Computed values

near-interface Si dangling bond (back bonds: 2 Si, 1 O) in HfSiO4 on Si(001), 0.7 Å into the Si from interface 1, the upper (001) face of Si against HfSiO4, total charge 0, reaction: Si-H + H′2 → Si-H′ + HH′ by HISS (remark: one path at one site in one model; the products have a lower arrangement; the same calculation in HSE06 missed its lab check) => energy of the final state with respect to the neutral passivated site alone and a free H2 molecule 0.38 eV